Calculated properties

formula  space group  case  method  result
yttrium iridium gallium silicide (YIr2GaSi)  P4/nmm, #129  (100) surface plane, 10.2 Å thick  r2SCAN  average nearest-neighbor distance 2.519 angstrom; height difference between the highest and lowest nuclei in the film 8.448 angstrom; shortest interatomic distance d_min 2.323 angstrom
Ti4MnSe8  F-43m  (001) surface, 10.4 Å film  PBEsol  average nearest-neighbor distance 2.442 angstrom; height difference between the highest and lowest nuclei in the film 8.373 angstrom; shortest interatomic distance d_min 2.366 angstrom
Cu3ZnAl2 intermetallic  Imma, #74  (001) surface plane, 12.5 Å thick  r2SCAN  average nearest-neighbor distance 2.529 angstrom; height difference between the highest and lowest nuclei in the film 10.60 angstrom; shortest interatomic distance d_min 2.515 angstrom
Pd8Te  -  (110) film, about 12 Å thick, with Pt for the outermost Pd  PBEsol  average nearest-neighbor distance 2.714 angstrom; separation of the outermost nuclei along the surface normal 9.760 angstrom; minimum distance d_min from a substitution site to any atom in the rest of the slab 2.700 angstrom
Cs2MoOF5  I4mm  (100) surface, 12.9 Å film  HSE06  average nearest-neighbor distance 2.155 angstrom; height difference between the highest and lowest nuclei in the film 12.36 angstrom; shortest interatomic distance d_min 1.686 angstrom
Cu2Sn3 intermetallic  R-3c, #167  (0001) surface plane, 10.5 Å thick  r2SCAN  average nearest-neighbor distance 2.545 angstrom; height difference between the highest and lowest nuclei in the film 9.588 angstrom; shortest interatomic distance d_min 2.383 angstrom
Zr6MoAg  C2/m  (100) surface, 9.3 Å film  r2SCAN  average nearest-neighbor distance 2.867 angstrom; height difference between the highest and lowest nuclei in the film 7.330 angstrom; shortest interatomic distance d_min 2.695 angstrom
Y2CI2  P-3m1, #164  2D sheet, 1 ML  HSE06+D3  average nearest-neighbor distance 2.781 angstrom; separation of the outermost nuclei along the surface normal 6.913 angstrom; cell parameter a 3.843 angstrom